Calculated properties

Crystal & Space group & Method & net spin moment [μ_B/atom] \\
\hline
orthorhombic NbO$_{5}$V & Cmcm, No. 63 & r2SCAN meta-GGA & 0.00 \\